Calculated properties

Compound, Space group, Functional, Energy offset between the first and second valence bands [eV]
KHoCr₂O₈, "P3̄m1, no. 164", r²SCAN, 0.05
SrCeAg2Br8, P-1, r²SCAN+rVV10, 0.13
Na₂AgCuF₈, "P1̄, no. 2", r²SCAN, 0.17
AcCdIO₆, "P312, no. 149", r²SCAN, 0.00
cadmium titanium oxide, "Pmc2₁, no. 26", r²SCAN, 0.02
CsSmSe₄, "P4/nbm, no. 125", r²SCAN+rVV10, 0.72
Fr2Hf(BO3)2, R-3m, r²SCAN, 0.36
Li3CaP2, Immm, r²SCAN, 0.13
anticotunnite caesium sulfide, -, r²SCAN+rVV10, 0.00
FrAgMgS₂, "Cmme, no. 67", r²SCAN+rVV10, 0.62
Na₂Pb₃Br₈, "C2/m, no. 12", r²SCAN+rVV10, 0.12
LiAgV₂O₄F₄, "P2/c, no. 13", r²SCAN, 0.00